First-principles data

Q: What does hybrid DFT (HSE06) give for the sulfur–vacancy complex (SO–VO) in wurtzite zinc oxide (charge +1, spin 1/2, about Cs symmetry, nucleus: Zn with 3 O at 1.93 to 1.94 Å, 3.07 Å from the atom with the most spin, mean of 2 alike) (remark: this charge is never the stable one; the isotropic part lacks core polarization)?
A: The ⁶⁷Zn isotropic hyperfine interaction A_iso is 78.7 MHz and the b(⁶⁷Zn) (hyperfine convention A∥ = a + 2b) is 6.48 MHz.

Q: What does r²SCAN on HSE06 geometries give for Au on Ga's site in InGaZnO4 in P2/m (Ga and Zn ordered in rows, charge -1, spin 1/2, about Cs symmetry, nucleus: Zn with 5 O at 1.99 to 2.12 Å, 3.13 Å from the atom with the most spin, mean of 2 alike) (remark: the isotropic part lacks core polarization)?
A: The ⁶⁷Zn isotropic hyperfine interaction A_iso is -4.74 MHz and the b(⁶⁷Zn) (hyperfine convention A∥ = a + 2b) is 0.08 MHz.

Q: What does DD-PBE0 on HSE06 geometries give for the zinc–vacancy complex (ZnGa–VGa) in α-gallium nitride (charge -1, spin 3/2, about C1 symmetry, nucleus: Zn with 4 N at 1.97 to 2.04 Å, part of the defect, 1.97 Å from the atom with the most spin) (remark: the isotropic part lacks core polarization)?
A: The ⁶⁷Zn isotropic hyperfine interaction A_iso is -6.60 MHz and the b(⁶⁷Zn) (hyperfine convention A∥ = a + 2b) is -0.79 MHz.

Q: What does r²SCAN on HSE06 geometries give for N on O's site next to Zn on In's site in bixbyite In2O3 in Ia-3 (charge +3, spin 1/2, on the In site with 6 O at a mean 2.19 Å, about C1 symmetry, nucleus: Zn with 1 N at 1.93 Å and 3 O at 1.93 to 1.95 Å, part of the defect, 1.93 Å from the atom with the most spin) (remark: the isotropic part lacks core polarization)?
A: The ⁶⁷Zn isotropic hyperfine interaction A_iso is 12.2 MHz and the b(⁶⁷Zn) (hyperfine convention A∥ = a + 2b) is 5.43 MHz.

Q: What does PBEsol on HSE06 geometries give for the carbon–zinc complex (CN–ZnAl) in wurtzite aluminum nitride in #186 (charge -1, spin 1/2, about C3v symmetry, nucleus: Zn with 3 N at 2.00 Å and 1 C at 2.12 Å, part of the defect, 2.12 Å from the atom with the most spin) (remark: the isotropic part lacks core polarization)?
A: The ⁶⁷Zn isotropic hyperfine interaction A_iso is 10.3 MHz and the b(⁶⁷Zn) (hyperfine convention A∥ = a + 2b) is 15.0 MHz.

Task: estimate the r²SCAN on HSE06 geometries result for the selenium–zinc complex (SeSi–ZnSi) in c-silicon (charge +1, spin 1/2, about Cs symmetry, nucleus: Zn with 3 Si at 2.33 to 2.40 Å and 1 Se at 2.62 Å, part of the defect, 2.4 Å from the atom with the most spin) (remark: probably depends on the cell's size; the isotropic part lacks core polarization).
Answer: ⁶⁷Zn isotropic hyperfine interaction A_iso -13.1 MHz and b(⁶⁷Zn) (hyperfine convention A∥ = a + 2b) 8.14 MHz

Q: What does DD-PBE0 on HSE06 geometries give for the yttrium–zinc complex (YAl–ZnAl) in alpha-alumina in #167 (charge +1, spin 1, about C1 symmetry, nucleus: Zn with 4 O at 1.87 to 2.05 Å, part of the defect, 2.51 Å from the atom with the most spin) (remark: the isotropic part lacks core polarization)?
A: The ⁶⁷Zn isotropic hyperfine interaction A_iso is -11.7 MHz and the b(⁶⁷Zn) (hyperfine convention A∥ = a + 2b) is -0.64 MHz.